DFT results

r²SCAN run on Ta3Ni4P4 (Pm) finished: vF (rms) = 2.12 10⁵ m/s
r²SCAN run on La3Lu2Ge3 (P63/mcm) finished: volume per atom = 27 Å3/atom
HSE run on TaHoCa2O6 (P2_1/c, monoclinic) (remark: 4f levels left out) finished: calculated band gap = 5.7 eV
r²SCAN+rVV10 run on Hg2CsAsI2 (P-4m2, tetragonal) finished: theoretical density = 6.32 g/cm³, E_compound − E_competing phases = 50 meV per atom, crystal binding energy relative to isolated atoms = 2.04 eV per atom
r²SCAN run on AlCoZr (P-62m, hexagonal) finished: E_form = -0.5 eV per atom
HSE run on InOF (Fddd, orthorhombic) finished: calculated min. direct gap = 3.18 eV
r²SCAN, for the best-conducting or the mean polarisation run on AuIn2 (Fm-3m) finished: lowest plasmon energy ħω_p (highest-conductivity or averaged polarization) = 10.09 eV
r²SCAN run on ScSbO3 (Pnma, orthorhombic) finished: high-frequency relative permittivity = 5.72, lowest optical phonon frequency at Γ = 87 cm^-1, highest optical phonon frequency for q → 0 including the nonanalytic term = 672 cm^-1, mean polar phonon frequency = 204 cm^-1
r²SCAN+rVV10 run on Mg2SbN (P6_3/mmc, hexagonal) finished: volume per atom = 17 Å3/atom
r²SCAN+rVV10 run on ScInPb2 (P4/mmm) finished: volume per atom = 25 Å3/atom
r²SCAN+rVV10 run on KCs2SbBr6 (Fm-3m, cubic) finished: calculated band gap = 3.1 eV
r²SCAN+rVV10 run on Ni3Sn-type Al3La (P6_3/mmc, hexagonal) finished: magnetization M = 0.0 Bohr magnetons per atom
r²SCAN+rVV10 run on GePBr (P3m1) finished: magnetization M = 0.0 Bohr magnetons per atom
r²SCAN+rVV10 run on Cd3BaTe4 (P3_121, trigonal) finished: electron band mass = 0.25 m_0
r²SCAN run on NbInPbS2 (Amm2, orthorhombic) finished: volume per atom = 23 Å3/atom
rev-vdW-DF2 run on L-SbOF finished: E_form = -1.9 eV per atom
r²SCAN with independent particles and r²SCAN's gap run on Ga3K (I-4m2, tetragonal) finished: IPA optical dielectric constant = 27.07, polarization-dependent absorption edge shift = 0.15 eV
r²SCAN+rVV10 run on CsAgSi2Cl6 (Fm-3m) finished: E_form = -0.9 eV per atom
r²SCAN run on PtCa2Te2Cl4 (P-3m1, trigonal) finished: electron band mass = 0.58 m_0
HSE run on CaLiTeI (P4/mmm, tetragonal) finished: calculated band gap = 3.0 eV
r²SCAN run on AlK4Ge (P4/nmm, tetragonal) finished: volume per atom = 51 Å3/atom
r²SCAN run on KAcO2 (C2/c) finished: volume per atom = 20 Å3/atom
r²SCAN+rVV10 run on MgCu2Te2 (P-3m1, trigonal) finished: largest principal effective mass of holes = 1.41 m_0, splitting between the top two valence bands at the VBM = 0.20 eV, smallest splitting between the lowest and next conduction bands near the conduction band minimum = 1.80 eV, minimum VB1–VB2 splitting over states near the VBM = 0.00 eV, Nv*K* (electrons) = 6.7
r²SCAN with spin-orbit coupling run on Pt2TlSe3 (P6_3mc, hexagonal) finished: r2SCAN spin splitting at the valence band maximum = 1 meV, CB-edge spin splitting Δc from r2SCAN = 12 meV, valley splitting at the valence band maximum (r2SCAN) = 0.000 meV